When ordered Zr0.75Ti0.25S2 [No. 166] is calculated with MS-PBEl, the calculated min. direct gap is 0.866 eV.